Simulation summary

Q: What does r2SCAN give for orthorhombic Cs<sub>2</sub>AgTaSe<sub>4</sub> (space group Fddd) (uniaxial ε_[010] = +2%, ε<sub>⊥</sub> = 0) (remark: without LO-TO splitting)?
A: The highest optical phonon frequency at Γ is 281 1/cm.

Task: estimate the PBEsol result for cubic Ca<sub>2</sub>AuGa (space group Fm-3m) (remark: without LO-TO splitting).
Answer: highest optical phonon frequency at Γ 202 1/cm

Task: estimate the LDA result for rhombohedral IrCuAl<sub>4</sub> (space group R-3m).
Answer: near-Fermi-level density of states (DOS, window half-width ≈ 0.2 eV) 0.335 states/eV per atom

Task: estimate the optB88-vdW result for TiNbGe (space group I4/mmm).
Answer: V/N 17.3 Å³/atom

Task: estimate the rSCAN result for trigonal Sn<sub>2</sub>SiC (space group P3m1).
Answer: near-Fermi-level density of states (DOS, window half-width ≈ 0.2 eV) 0.136 states/eV per atom

Q: What does r2SCAN give for cubic W<sub>3</sub>Ir (space group Pm-3n) (at the lattice parameters of Cr<sub>3</sub>Ir)?
A: The average nearest-neighbour interatomic distance is 2.374 Å and the average distance from the W site to its 14 nearest neighbors is 2.679 Å.

Task: estimate the HSE06 result for NiInSn (space group I4/mmm).
Answer: calculated VBM–CBM gap 0.00 eV

Q: What does r2SCAN give for trigonal ordered Mg<sub>0.5</sub>Cd<sub>0.5</sub>S<sub>0.5</sub>Te<sub>0.5</sub> (space group P3m1) (uniaxial ε_[0001] = +1%, ε<sub>⊥</sub> = 0)?
A: The lowest zone-center optical phonon frequency (negative if imaginary) is 42.72 1/cm.

Q: What does r2SCAN give for orthorhombic Sr<sub>2</sub>CdAsSb (space group Cmc2<sub>1</sub>)?
A: The hole eff. mass (directional harmonic avg.) is 0.348 m_0.

Q: What does PBEsol give for orthorhombic ordered Cd<sub>0.6</sub>Hg<sub>0.4</sub>S<sub>0.8</sub>Te<sub>0.2</sub> (space group Imm2) (remark: without LO-TO splitting)?
A: The highest optical phonon frequency at Γ is 268 1/cm.

Q: What does r2SCAN+SOC give for tetragonal PdNi<sub>2</sub>Al (space group P4/mmm) (pressurized to 2.5 GPa)?
A: The near-Fermi-level density of states (DOS, window half-width ≈ 0.2 eV) is 0.617 states/eV per atom, the maximum atom-resolved spin moment is 0.419 Bohr magnetons and the magnitude of the largest atomic orbital magnetic moment is 0.027 Bohr magnetons.

Task: estimate the PET-OMat-S (machine-learned potential) result for cubic Ca<sub>3</sub>Cd (space group Pm-3m).
Answer: V/N 34.3 Å³/atom

Task: estimate the rSCAN result for rhombohedral ScAl<sub>3</sub> (space group R-3m) (at the lattice parameters of YAl<sub>3</sub>).
Answer: near-Fermi-level density of states (DOS, window half-width ≈ 0.4 eV) 0.374 states/eV per atom

Task: estimate the r2SCAN result for monoclinic Li<sub>4</sub>Sr<sub>3</sub>SnSiN<sub>6</sub> (space group Cm).
Answer: effective mass of electrons 0.35 m_0

Q: What does r2SCAN give for tetragonal Pb<sub>3</sub>Sn<sub>2</sub>SeTe<sub>4</sub> (space group I4mm) (+2.4% [100] uniaxial strain)?
A: The calculated direct gap E<sub>g</sub>,dir is 0.463 eV.

Task: estimate the PBEsol result for MgCdVO4 (space group Cm).
Answer: ΔH<sub>f</sub> -2.00 eV/atom

Q: What does mBEEF give for L12 Fe<sub>3</sub>Ge (ε<sub>biax</sub> = +1.6% in the (001) plane, all other strains zero)?
A: The magnetization M is 1.93 μ_B/atom.
Measurements on unstrained Fe3Ge (cubic, Pm-3m) find a saturation moment per atom of 1.65 μB.

Q: What does r2SCAN give for tetragonal CuRh<sub>2</sub>Pt (space group I-4m2)?
A: The near-Fermi-level density of states (DOS, window half-width ≈ 0.2 eV) is 0.845 states/eV per atom, the mean Fermi velocity ⟨v<sub>F</sub>⟩ is 3.289 10⁵ m/s, the direction-averaged Drude plasma frequency is 4.950 eV, the basal-plane Drude plasma energy ħω_p is 5.585 eV, the Drude ħω_p (c-axis component) is 3.335 eV and the direction-averaged ρλ is 10.33 10⁻¹⁶ Ω m².

Task: estimate the PBEsol result for NaLaGeO4 (space group P4/nmm).
Answer: lowest zone-center optical phonon frequency (negative if imaginary) 66.42 1/cm

Q: What does HSE06 give for orthorhombic YLaCu (space group Cmcm) (remark: without LO-TO splitting)?
A: The highest optical phonon frequency at Γ is 134 1/cm.

Q: What does PBEsol give for orthorhombic Ru<sub>2</sub>C (space group Pnnm) (remark: without LO-TO splitting)?
A: The highest optical phonon frequency at Γ is 647 1/cm.

Q: What does LDA give for Nb3Mo3NiAl (space group Pmm2)?
A: The near-Fermi-level density of states (DOS, window half-width ≈ 0.2 eV) is 1.198 states/eV per atom.

Q: What does LDA give for tetragonal ordered PdIn<sub>0.5</sub>Ga<sub>0.5</sub> (space group P4/mmm)?
A: The ΔH<sub>f</sub> is -0.59 eV/atom.

Task: estimate the r2SCAN result for Ba4Hf3O10 (space group I4/mmm) (remark: without LO-TO splitting).
Answer: highest optical phonon frequency at Γ 709 1/cm

Task: estimate the rVV10 result for trigonal MnSe<sub>2</sub> (space group P-3m1) (at the lattice parameters of MnS<sub>2</sub>) (remark: without LO-TO splitting).
Answer: highest optical phonon frequency at Γ 299 1/cm

Q: What does PBEsol give for tetragonal ordered Ge<sub>0.2</sub>Si<sub>0.8</sub>C (space group I-4)?
A: The static relative permittivity is 10.6.

Task: estimate the WC result for orthorhombic LaTaN<sub>2</sub>O (space group Ima2) (remark: doubtful: it includes the strain energy of another functional's geometry).
Answer: ΔH<sub>f</sub> -2.28 eV/atom

Q: What does HISS give for BaAg2Si2 (space group I4/mmm)?
A: The V/N is 21.8 Å³/atom.

Task: estimate the HSE06 result for In4SSe (space group C2/m) (-1% biaxial strain in the (001) plane).
Answer: lowest zone-center optical phonon frequency (negative if imaginary) 37.57 1/cm

Q: What does PBEsol give for rhombohedral Li<sub>3</sub>AgCl<sub>4</sub> (space group R3m) (ε<sub>biax</sub> = +2% in the (0001) plane, all other strains zero)?
A: The calculated direct gap E<sub>g</sub>,dir is 2.580 eV.

Task: estimate the PBEsol on HSE06 bands + SOC result for 2H-MoTe<sub>2</sub> (space group P6<sub>3</sub>/mmc).
Answer: average hole mobility perpendicular to the stress at room temperature 116.3 cm²/(V s)

Task: estimate the r2SCAN result for tetragonal LaRhP (space group I4<sub>1</sub>md).
Answer: lowest zone-center optical phonon frequency (negative if imaginary) 83.40 1/cm